Simulation summary

| Crystal | Symmetry | Functional | Spin polarization ratio near the Fermi energy [%] |
|---|---|---|---|
| VHf3Se8 | R-3m | rev-vdW-DF2 | 64.62 |